DFT results

We ran r²SCAN on Cr_Ti (site 1 of 2) in hexagonal barium titanium oxide (1 out of 6) and found that its total magnetization of the cell is 2.002 μB and its highest spin magnetic moment among all atomic sites is 2.108 μB.
When In_Sn in KSnH [P-1, #2] (1 out of 12) is calculated with r²SCAN+D3(BJ), the total magnetization of the cell is 1 μB and the highest spin magnetic moment among all atomic sites is 0.018 μB.